Simulation summary

| Formula | Space group | System | Method | Remark | Result |
|---|---|---|---|---|---|
| BaC6(0001) slab | No. 194 | - | DFT-r2SCAN | - | work function Φ 2.50 eV |
| Co2CuTe | No. 99 | - | DFT-r2SCAN | the magnetic order is undecided | magnetic moment 0.00 Bohr magnetons per atom |
| CsCuF4 | No. 36 | - | r2SCAN+rVV10 | - | theoretical E_g 1.93 eV |
| Be2MgO10Si2Y2 | No. 14 | - | DFT-r2SCAN | - | modulus of elasticity in shear 83 GPa; E-modulus 204 GPa |
| HfLa8O24Sc7 | No. 2 | - | DFT-r2SCAN | - | magnetic moment 0.00 Bohr magnetons per atom |
| L21 Fe2SiZr(111) slab | - | ISPIN = 1 | DFT-r2SCAN | may be polar | surface energy γ 3.20 J/m^2 |
| phenacite-type lithium molybdate | - | - | DFT-r2SCAN | - | bulk modulus B 47 GPa |
| Al4CoSr(102) slab | No. 51 | ISPIN = 1 | DFT-PBEsol | - | surface energy γ 1.22 J/m^2 |